Calculated properties

[DFT-PBEsol] Al₃Mn₃SiGe₂ (space group Amm2): electron effective mass = 0.96 electron masses
[DFT (LDA)] CdLi₂SiS₂Se₂ (space group C2): electron effective mass = 0.21 electron masses